compound, space group, case, functional, remark, σ_true at 27.5% tensile strain [GPa], σ_true at 30% tensile strain [GPa], σ_true at 32.5% tensile strain [GPa], σ_true at 35% tensile strain [GPa], σ_true at 37.5% tensile strain [GPa]
SiO2 (silica), #152, "trigonal α-quartz lattice, stretched along [10-11], other strains unconstrained", DFT-r2SCAN, "the indices depend on the axes' setting, which may be turned 180° about c from the usual one", 46.0, 49.4, 50.4, 50.3, 47.2